Calculated properties

Crystal & Case & Functional & Remark & Result \\
\hline
low-density amorphous InGaZnO$_4$ (5.53 g/cm³) & In atom (neighbours O at 2.08, 2.09, 2.23, 2.23 and 2.25 Å; nearest metal Zn at 3.08 Å; 2.18 Å from the defect) at an O vacancy (charge +1; the missing O was bonded to 1 In and 2 Ga; nearest metals Ga at 1.7 Å, In at 2.2 Å, Ga at 2.5 Å, Zn at 3.0 Å and Ga at 3.5 Å) & r2SCAN meta-GGA & a learned potential made the glass; it may ionize in a larger cell; this form is never the stable one in HSE06 & s contribution to the local spin moment in the PAW sphere 0.021 electrons; atomic p spin population (PAW sphere) 0.017 electrons; d-orbital spin population in the atom's PAW sphere 0.009 electrons \\
amorphous In-Ga oxide (In:Ga = 2:1) & O atom (neighbours Ga at 1.84 Å (which has 5 O), In at 2.08 Å (6 O), In at 2.25 Å (6 O); 2.83 Å from the defect) at interstitial H (charge 0; as H on metal; nearest metals In at 2.1 Å, Ga at 2.7 Å, In at 2.8 Å, In at 3.2 Å and Ga at 3.2 Å) & r2SCAN meta-GGA & a learned potential made the glass; the structure isn't a minimum in HSE06; this form is never the stable one in HSE06 & s contribution to the local spin moment in the PAW sphere 0.001 electrons; atomic p spin population (PAW sphere) 0.036 electrons \\
amorphous In-Ga-Zn oxide (In:Ga:Zn = 4:1:1) & H atom (neighbours In at 1.86 Å (which has 5 O), In at 1.90 Å (5 O); nearest O at 2.35 and 2.46 Å) at an O vacancy holding one H (charge 0; as H on metal; the missing O was bonded to 3 In and 1 Ga; nearest metals In at 1.8 Å, In at 1.9 Å, In at 2.5 Å, In at 3.3 Å and In at 3.4 Å) & LAK on r²SCAN geometries & a learned potential made the glass; it may ionize in a larger cell; this form is never the stable one in HSE06 & s contribution to the local spin moment in the PAW sphere 0.004 electrons \\
amorphous Ga-Zn oxide (Ga:Zn = 1:5) & Zn atom (neighbours O at 1.92, 1.98 and 1.99 Å; nearest metal Zn at 2.70 Å; 1.83 Å from the defect) at an O vacancy (charge +1; the missing O was bonded to 1 Ga and 2 Zn; nearest metals Ga at 1.8 Å, Zn at 1.8 Å, Zn at 1.8 Å, Zn at 3.1 Å and Zn at 3.4 Å) & r2SCAN meta-GGA & a learned potential made the glass; this form is never the stable one in HSE06 & s contribution to the local spin moment in the PAW sphere 0.011 electrons; atomic p spin population (PAW sphere) 0.010 electrons; d-orbital spin population in the atom's PAW sphere 0.018 electrons \\
amorphous In-Ga-Zn oxide (In:Ga:Zn = 3:1:1) & In atom (neighbours O at 2.13, 2.14, 2.15, 2.18, 2.31 and 2.31 Å; nearest metal In at 3.19 Å; 4.79 Å from the defect) at an O vacancy (charge +1; the missing O was bonded to 4 In; nearest metals In at 1.9 Å, In at 2.1 Å, In at 2.3 Å, In at 2.8 Å and Zn at 3.8 Å) & LAK on r²SCAN geometries & a learned potential made the glass; the structure isn't a minimum in HSE06; this form is never the stable one in HSE06 & s contribution to the local spin moment in the PAW sphere 0.002 electrons; atomic p spin population (PAW sphere) 0.001 electrons; d-orbital spin population in the atom's PAW sphere 0.001 electrons \\
amorphous In-Zn mixed oxide with a molar In-to-Zn ratio of 1:1 & In atom (neighbours O at 2.03, 2.12, 2.14, 2.21 and 2.24 Å; nearest metal Zn at 3.04 Å; 4.92 Å from the defect) at an O vacancy holding one H (charge 0; as H on metal; the missing O was bonded to 2 In and 2 Zn; nearest metals In at 2.0 Å, Zn at 2.1 Å, In at 2.2 Å, Zn at 2.3 Å and Zn at 3.0 Å) & HSE06 on r²SCAN geometries & a learned potential made the glass; it may ionize in a larger cell; this form is never the stable one in HSE06 & s contribution to the local spin moment in the PAW sphere 0.003 electrons; atomic p spin population (PAW sphere) 0.004 electrons; d-orbital spin population in the atom's PAW sphere 0.005 electrons \\
amorphous phase of In-Ga-Zn-O with 1:2:1 cation stoichiometry & O atom (neighbours Ga at 1.86 Å (which has 3 O), Zn at 1.93 Å (4 O), In at 2.06 Å (5 O); 3.09 Å from the defect) at an O vacancy (charge +1; the missing O was bonded to 2 Ga and 1 Zn; nearest metals Zn at 1.8 Å, Ga at 1.9 Å, Ga at 2.3 Å, Ga at 2.9 Å and Ga at 3.6 Å) & HSE06 on r²SCAN geometries & a learned potential made the glass; this form is never the stable one in HSE06 & s contribution to the local spin moment in the PAW sphere 0.006 electrons; atomic p spin population (PAW sphere) 0.049 electrons \\
amorphous In-Ga-Zn oxide (In:Ga:Zn = 1:3:6) & In atom (neighbours O at 2.03, 2.05, 2.09 and 2.17 Å; nearest metal Zn at 3.01 Å; 3.83 Å from the defect) at an O vacancy (charge +1; the missing O was bonded to 1 In, 1 Ga and 1 Zn; nearest metals In at 2.1 Å, Ga at 2.2 Å, Zn at 2.4 Å, Zn at 3.2 Å and Ga at 3.2 Å) & r2SCAN meta-GGA & a learned potential made the glass; it may ionize in a larger cell; this form is never the stable one in HSE06 & s contribution to the local spin moment in the PAW sphere 0.006 electrons; atomic p spin population (PAW sphere) 0.002 electrons; d-orbital spin population in the atom's PAW sphere 0.000 electrons \\
amorphous phase of In-Ga-Zn-O with 1:1:2 cation stoichiometry & Zn atom (neighbours O at 1.94, 1.96, 2.01 and 2.17 Å; H at 1.83 Å; nearest metal Zn at 2.67 Å; 1.83 Å from the defect) at interstitial H (charge 0; as H on metal; nearest metals Zn at 1.8 Å, Zn at 1.8 Å, Ga at 2.5 Å, Zn at 2.9 Å and Zn at 3.0 Å) & r2SCAN meta-GGA & a learned potential made the glass; the structure isn't a minimum in HSE06; this form is never the stable one in HSE06 & s contribution to the local spin moment in the PAW sphere -0.012 electrons; atomic p spin population (PAW sphere) -0.004 electrons; d-orbital spin population in the atom's PAW sphere 0.063 electrons \\
amorphous Ga-Zn mixed oxide with a molar Ga-to-Zn ratio of 1:2 & Ga atom (neighbours O at 1.85, 1.86 and 1.90 Å; nearest metal Zn at 2.85 Å; 3.9 Å from the defect) with the most spin in its sphere at an O vacancy holding one H (charge 0; as H on metal; the missing O was bonded to 4 Zn; nearest metals Zn at 1.7 Å, Zn at 2.0 Å, Zn at 2.3 Å, Zn at 2.7 Å and Zn at 3.2 Å) & HSE06 on r²SCAN geometries & a learned potential made the glass; it may ionize in a larger cell; this form is never the stable one in HSE06 & s contribution to the local spin moment in the PAW sphere 0.148 electrons; atomic p spin population (PAW sphere) 0.123 electrons; d-orbital spin population in the atom's PAW sphere 0.004 electrons \\
amorphous Ga-Zn mixed oxide with a molar Ga-to-Zn ratio of 1:1 & Zn atom (neighbours O at 1.93, 1.97 and 1.99 Å; H at 1.80 Å; nearest metal Zn at 2.98 Å; 1.8 Å from the defect) at an O vacancy holding two H (charge +1; as two H on metals; the missing O was bonded to 2 Ga and 1 Zn; nearest metals Ga at 2.0 Å, Zn at 2.0 Å, Ga at 2.4 Å, Zn at 3.1 Å and Ga at 3.2 Å) & r2SCAN meta-GGA & a learned potential made the glass; the structure isn't a minimum in HSE06; this form is never the stable one in HSE06 & s contribution to the local spin moment in the PAW sphere 0.028 electrons; atomic p spin population (PAW sphere) 0.034 electrons; d-orbital spin population in the atom's PAW sphere 0.021 electrons \\
amorphous phase of In-Ga-Zn-O with 2:1:1 cation stoichiometry & In atom (neighbours O at 2.02, 2.07, 2.10 and 2.56 Å; nearest metal Zn at 2.97 Å; 1.99 Å from the defect) with the most spin in its sphere at an O vacancy (charge +1; the missing O was bonded to 3 In and 1 Zn; nearest metals Zn at 1.9 Å, In at 2.0 Å, In at 2.4 Å, In at 2.7 Å and Zn at 3.5 Å) & HSE06 on r²SCAN geometries & a learned potential made the glass; this form is never the stable one in HSE06 & s contribution to the local spin moment in the PAW sphere 0.083 electrons; atomic p spin population (PAW sphere) 0.079 electrons; d-orbital spin population in the atom's PAW sphere 0.008 electrons \\
amorphous phase of In-Ga-Zn-O with 1:3:2 cation stoichiometry & Ga atom (neighbours O at 1.83, 1.87 and 1.87 Å; nearest metal Ga at 2.88 Å; 1.87 Å from the defect) with the most spin in its sphere at an O vacancy holding one H (charge 0; as H on metal; the missing O was bonded to 1 In and 2 Ga; nearest metals Ga at 1.6 Å, Ga at 1.9 Å, In at 2.5 Å, Zn at 3.3 Å and In at 3.5 Å) & HSE06 on r²SCAN geometries & a learned potential made the glass; it may ionize in a larger cell; this form is never the stable one in HSE06 & s contribution to the local spin moment in the PAW sphere 0.129 electrons; atomic p spin population (PAW sphere) 0.111 electrons; d-orbital spin population in the atom's PAW sphere 0.007 electrons \\
amorphous In-Zn mixed oxide with a molar In-to-Zn ratio of 2:1 & Zn atom (neighbours O at 1.94, 2.01, 2.02 and 2.07 Å; H at 1.72 Å; nearest metal Zn at 2.99 Å; 1.72 Å from the defect) at interstitial H (charge 0; as H on metal; nearest metals Zn at 1.7 Å, Zn at 2.4 Å, In at 2.8 Å, In at 3.1 Å and Zn at 3.2 Å) & r2SCAN meta-GGA & a learned potential made the glass; the structure isn't a minimum in HSE06; this form is never the stable one in HSE06 & s contribution to the local spin moment in the PAW sphere -0.006 electrons; atomic p spin population (PAW sphere) 0.003 electrons; d-orbital spin population in the atom's PAW sphere 0.074 electrons \\
amorphous phase of In-Ga-Zn-O with 2:1:2 cation stoichiometry & In atom (neighbours O at 2.13, 2.16, 2.19, 2.25, 2.26 and 2.38 Å; nearest metal Zn at 3.10 Å; 4.49 Å from the defect) at an O vacancy (charge +1; the missing O was bonded to 2 In, 1 Ga and 1 Zn; nearest metals Ga at 1.8 Å, Zn at 1.9 Å, In at 2.7 Å, In at 2.8 Å and Zn at 3.3 Å) & HSE06 on r²SCAN geometries & a learned potential made the glass; this form is never the stable one in HSE06 & s contribution to the local spin moment in the PAW sphere 0.003 electrons; atomic p spin population (PAW sphere) 0.001 electrons; d-orbital spin population in the atom's PAW sphere 0.000 electrons \\
amorphous phase of In-Ga-Zn-O with 2:3:1 cation stoichiometry & O atom (neighbours Zn at 1.95 Å (which has 4 O), In at 2.11 Å (5 O), In at 2.15 Å (5 O), In at 2.22 Å (6 O); 3.22 Å from the defect) at an O vacancy (charge +1; the missing O was bonded to 2 In, 1 Ga and 1 Zn; nearest metals In at 1.9 Å, Zn at 2.2 Å, In at 2.4 Å, Ga at 2.6 Å and Ga at 3.7 Å) & HSE06 on r²SCAN geometries & a learned potential made the glass; it may ionize in a larger cell; this form is never the stable one in HSE06 & s contribution to the local spin moment in the PAW sphere 0.007 electrons; atomic p spin population (PAW sphere) 0.043 electrons \\